{"formula": "transition state of the gas-phase ligand exchange Rh(acac)(cod) + BCl3 → Rh(cod)Cl + BCl2OC(CH3)(CHC(CH3)(O))", "case": "singlet path, step 2 of 2; acac: acetylacetonate, cod: 1,5-cyclooctadiene", "xc": "ωB97X-D3(BJ)", "length of the Rh–O bond that is cleaved in the reaction [Å]": 2.12, "Mayer bond index of the Rh-O bond that the reaction cleaves": 0.26, "length of the B–Cl bond that is cleaved in the reaction [Å]": 2.63, "Mayer bond index of the B-Cl bond that the reaction cleaves": 0.25, "Rh-Cl internuclear distance for the bond formed in going from reactants to products [Å]": 2.37, "bond order (Mayer) of the Rh–Cl bond formed on going from reactants to products": 0.62}
{"formula": "the gas-phase protolysis Rh(CH3O)Cl2 + CH3OH → Rh(CH3O)2Cl + HCl", "xc": "ωB97X-D3(BJ)", "Rh-O distance (new bond, first product) [Å]": 1.81, "first-product Mayer bond order for the newly created Rh–O bond": 0.96, "Hirshfeld charge of Rh in the first product [e]": 0.52, "r(H–Cl) for the bond formed in the second product [Å]": 1.28, "Mayer bond order of the new H-Cl bond in the second product": 0.99}
{"formula": "gas-phase oxygen transfer Rh(Me-amd)(CO)2 + N2O → RhO(Me-amd)(CO)2 + N2", "case": "Me-amd: N,N'-dimethylacetamidinate", "xc": "ωB97X-D3(BJ)", "remark": "a species has a lower, rearranged form", "Rh-O distance (new bond, first product) [Å]": 1.78, "first-product Mayer bond order for the newly created Rh–O bond": 1.49, "Hirshfeld charge of Rh in the first product [e]": 0.43}